Computed values

We ran LAK on r²SCAN geometries on an In atom (with a share of the trapped electrons; neighbours O at 2.07, 2.09 and 2.20 Å; nearest metal In at 2.71 Å; 3.1 Å from the defect) at an O vacancy holding one H (charge -1; as H on metal; the missing O was bonded to 3 In and 1 Ga; nearest metals In at 2.0 Å, Ga at 2.1 Å, In at 2.5 Å, In at 3.3 Å and In at 3.6 Å) in amorphous indium gallium oxide with an atomic In:Ga ratio of 3:1 (remark: such values missed their lab check, which had only other elements; a learned potential made the glass; it may ionize in a larger cell; metals trap two of the electrons, and in HSE06 such forms are almost never as stable as charge +1; includes a lasting rearrangement of the glass) and found that its quadrupole coupling C_Q of ¹¹⁵In is 287 MHz and its field-gradient asymmetry η is 0.33.
When an In atom (bonded to 6 O; 3.41 Å from the defect) at an O vacancy holding one H (charge +1; as H on metal; the missing O was bonded to 2 Ga and 1 Zn; nearest metals Ga at 1.9 Å, Zn at 2.4 Å, Ga at 2.9 Å, Ga at 3.0 Å and In at 3.5 Å) in amorphous-phase InGaZnO$_{4}$ is calculated with HSE06 on r²SCAN geometries (remark: such values missed their lab check, which had only other elements; a learned potential made the glass), the quadrupole coupling C_Q of ¹¹⁵In is 135 MHz.
When an In atom (bonded to 6 O at 2.08 to 2.35 Å) in a-In–Ga–Zn–O with cation ratio In:Ga:Zn = 1:3:6 (melt-quench model no. 1, without defects) is calculated with r2SCAN meta-GGA (remark: such values missed their lab check, which had only other elements; a learned potential made the glass), the quadrupole coupling C_Q of ¹¹⁵In is -101 MHz and the field-gradient asymmetry η is 0.41.
When an In atom (bonded to 5 O and 1 H; to 6 O without the defect; 1.98 Å from the defect) at an O vacancy holding two H (charge 0; as two H on metals; the missing O was bonded to 4 In; nearest metals In at 2.1 Å, In at 2.1 Å, In at 2.3 Å, In at 2.5 Å and In at 3.5 Å) in amorphous indium zinc oxide with an atomic In:Zn ratio of 1:1 is calculated with HSE06 on r²SCAN geometries (remark: such values missed their lab check, which had only other elements; a learned potential made the glass; includes a lasting rearrangement of the glass), the quadrupole coupling C_Q of ¹¹⁵In is -188 MHz.
When an In atom (with a share of the trapped electrons; neighbours O at 2.09, 2.22, 2.23 and 2.31 Å; nearest metal In at 2.80 Å; 2.11 Å from the defect) at an O vacancy holding one H (charge -1; as H on metal; the missing O was bonded to 3 In; nearest metals In at 2.1 Å, In at 2.1 Å, In at 2.3 Å, In at 3.5 Å and Zn at 3.5 Å) in amorphous indium zinc oxide with an atomic In:Zn ratio of 1:5 is calculated with HSE06 on r²SCAN geometries (remark: such values missed their lab check, which had only other elements; a learned potential made the glass; it may ionize in a larger cell; metals trap two of the electrons, and in HSE06 such forms are almost never as stable as charge +1), the quadrupole coupling C_Q of ¹¹⁵In is -196 MHz and the field-gradient asymmetry η is 0.85.
When an In atom (bonded to 5 O; to 6 O without the defect; 2.25 Å from the defect) at an O vacancy (charge 0; the missing O was bonded to 4 In; nearest metals In at 1.7 Å, In at 2.1 Å, In at 2.2 Å, In at 2.4 Å and Ga at 3.4 Å) in a-In–Ga–Zn–O with cation ratio In:Ga:Zn = 3:1:2 is calculated with HSE06 on r²SCAN geometries (remark: such values missed their lab check, which had only other elements; a learned potential made the glass; includes a lasting rearrangement of the glass), the quadrupole coupling C_Q of ¹¹⁵In is -275 MHz.
We ran HSE06 on r²SCAN geometries on an In atom (bonded to 6 O; to 4 O without the defect; 2.56 Å from the defect) at interstitial H (charge -1; as a hydroxyl; nearest metals Zn at 2.5 Å, In at 2.6 Å, In at 2.6 Å, In at 3.0 Å and In at 3.3 Å) in amorphous In-Ga-Zn oxide (In:Ga:Zn = 10:1:1) (remark: such values missed their lab check, which had only other elements; a learned potential made the glass; it may ionize in a larger cell; metals trap two of the electrons, and in HSE06 such forms are almost never as stable as charge +1) and found that its quadrupole coupling C_Q of ¹¹⁵In is 393 MHz.
We ran HSE06 on r²SCAN geometries on an In atom (bonded to 6 O; 3.91 Å from the defect) at an O vacancy (charge +2; the missing O was bonded to 1 In and 4 Zn; nearest metals Zn at 2.0 Å, Zn at 2.0 Å, In at 2.3 Å, Zn at 2.8 Å and Zn at 2.9 Å) in amorphous indium zinc oxide with an atomic In:Zn ratio of 1:3 (remark: such values missed their lab check, which had only other elements; a learned potential made the glass) and found that its quadrupole coupling C_Q of ¹¹⁵In is -96 MHz.
When an In atom (bonded to 5 O; to 6 O without the defect; 2.76 Å from the defect) at an O vacancy holding one H (charge +1; as H on metal; the missing O was bonded to 4 In and 1 Zn; nearest metals Zn at 1.9 Å, In at 2.4 Å, In at 2.6 Å, In at 2.8 Å and In at 2.8 Å) in amorphous indium zinc oxide with an atomic In:Zn ratio of 5:1 is calculated with HSE06 on r²SCAN geometries (remark: such values missed their lab check, which had only other elements; a learned potential made the glass), the quadrupole coupling C_Q of ¹¹⁵In is 229 MHz.
We ran r2SCAN meta-GGA on an In atom (bonded to 6 O; 3.69 Å from the defect) at an O vacancy (charge +2; the missing O was bonded to 3 In; nearest metals In at 2.2 Å, In at 2.2 Å, In at 2.8 Å, In at 3.3 Å and In at 3.6 Å) in amorphous indium zinc oxide with an atomic In:Zn ratio of 2:1 (remark: such values missed their lab check, which had only other elements; a learned potential made the glass; includes a lasting rearrangement of the glass) and found that its quadrupole coupling C_Q of ¹¹⁵In is 233 MHz and its field-gradient asymmetry η is 0.45.
When an In atom (bonded to 4 O at 2.03 to 2.09 Å) in a-In–Ga–Zn–O with cation ratio In:Ga:Zn = 1:1:2 (melt-quench model no. 4, without defects) is calculated with r²SCAN with semicore states (remark: such values missed their lab check, which had only other elements; a learned potential made the glass), the quadrupole coupling C_Q of ¹¹⁵In is 137 MHz.
When an In atom (bonded to 5 O at 2.07 to 2.20 Å) in amorphous indium gallium oxide with an atomic In:Ga ratio of 1:1 (melt-quench model no. 2, without defects) is calculated with LAK on r²SCAN geometries (remark: such values missed their lab check, which had only other elements; a learned potential made the glass), the quadrupole coupling C_Q of ¹¹⁵In is 161 MHz.
We ran r²SCAN with semicore states on an In atom (bonded to 5 O at 2.08 to 2.17 Å) in a-In–Ga–Zn–O with cation ratio In:Ga:Zn = 2:1:1 (melt-quench model no. 2, without defects) (remark: such values missed their lab check, which had only other elements; a learned potential made the glass; the sign means little, as η is near 1) and found that its quadrupole coupling C_Q of ¹¹⁵In is 167 MHz.
We ran HSE06 on r²SCAN geometries on an In atom (neighbours O at 2.11, 2.14, 2.20, 2.20 and 2.23 Å; H at 1.90 Å; nearest metal In at 3.11 Å; 1.9 Å from the defect) at interstitial H (charge -1; as H on metal; nearest metals In at 1.9 Å, In at 2.0 Å, In at 2.8 Å, In at 2.8 Å and In at 3.3 Å) in amorphous-phase In$_{2}$O$_{3}$ (remark: such values missed their lab check, which had only other elements; a learned potential made the glass; usually not the lowest form at this charge) and found that its quadrupole coupling C_Q of ¹¹⁵In is 80 MHz and its field-gradient asymmetry η is 0.69.
We ran r2SCAN meta-GGA on an In atom (bonded to 6 O at 2.03 to 2.29 Å) in a-In–Ga–Zn–O with cation ratio In:Ga:Zn = 3:1:1 (melt-quench model no. 2, without defects) (remark: such values missed their lab check, which had only other elements; a learned potential made the glass) and found that its quadrupole coupling C_Q of ¹¹⁵In is 193 MHz and its field-gradient asymmetry η is 0.28.
We ran LAK on r²SCAN geometries on an In atom (bonded to 6 O at 2.15 to 2.30 Å) in a-In–Ga–Zn–O with cation ratio In:Ga:Zn = 4:1:1 (melt-quench model no. 1, without defects) (remark: such values missed their lab check, which had only other elements; a learned potential made the glass) and found that its quadrupole coupling C_Q of ¹¹⁵In is 158 MHz.
When an In atom (with a share of the trapped electrons; neighbours O at 2.17, 2.17 and 2.43 Å; nearest metal Zn at 2.70 Å; 1.08 Å from the defect) at an O vacancy (charge 0; the missing O was bonded to 1 In, 1 Ga and 1 Zn; nearest metals In at 1.1 Å, Zn at 1.8 Å, Ga at 2.9 Å, Zn at 3.1 Å and Zn at 3.3 Å) in a-In–Ga–Zn–O with cation ratio In:Ga:Zn = 1:1:4 is calculated with LAK on r²SCAN geometries (remark: such values missed their lab check, which had only other elements; a learned potential made the glass), the quadrupole coupling C_Q of ¹¹⁵In is -378 MHz and the field-gradient asymmetry η is 0.85.
When an In atom (bonded to 5 O at 2.13 to 2.19 Å) in amorphous In-Ga-Zn oxide (In:Ga:Zn = 5:1:3) (defect-free, quenched sample 1) is calculated with HSE06 on r²SCAN geometries (remark: such values missed their lab check, which had only other elements; a learned potential made the glass; the sign means little, as η is near 1), the quadrupole coupling C_Q of ¹¹⁵In is 165 MHz.
When an In atom (bonded to 5 O; to 6 O without the defect; 2.38 Å from the defect) at an O vacancy (charge +2; the missing O was bonded to 1 In and 3 Zn; nearest metals Zn at 2.0 Å, Zn at 2.2 Å, In at 2.4 Å, Zn at 2.7 Å and Zn at 3.3 Å) in amorphous indium zinc oxide with an atomic In:Zn ratio of 1:2 is calculated with HSE06 on r²SCAN geometries (remark: such values missed their lab check, which had only other elements; a learned potential made the glass; includes a lasting rearrangement of the glass), the quadrupole coupling C_Q of ¹¹⁵In is 307 MHz.
When an In atom (neighbours O at 2.07, 2.09, 2.16 and 2.39 Å; H at 1.82 Å; nearest metal Zn at 3.03 Å; 1.82 Å from the defect) at interstitial H (charge -1; as H on metal; nearest metals In at 1.8 Å, Ga at 2.3 Å, Ga at 2.7 Å, Zn at 2.8 Å and Zn at 3.0 Å) in a-In–Ga–Zn–O with cation ratio In:Ga:Zn = 4:2:3 is calculated with HSE06 on r²SCAN geometries (remark: such values missed their lab check, which had only other elements; a learned potential made the glass; usually not the lowest form at this charge), the quadrupole coupling C_Q of ¹¹⁵In is 255 MHz and the field-gradient asymmetry η is 0.21.
When an In atom (bonded to 5 O; 2.98 Å from the defect) at an O vacancy holding two H (charge +2; as one H on metal and a hydroxyl; the missing O was bonded to 1 In and 2 Zn; nearest metals Zn at 1.9 Å, In at 2.2 Å, Zn at 2.4 Å, In at 3.1 Å and Zn at 3.6 Å) in a-In–Ga–Zn–O with cation ratio In:Ga:Zn = 2:1:3 is calculated with HSE06 on r²SCAN geometries (remark: such values missed their lab check, which had only other elements; a learned potential made the glass), the quadrupole coupling C_Q of ¹¹⁵In is -287 MHz.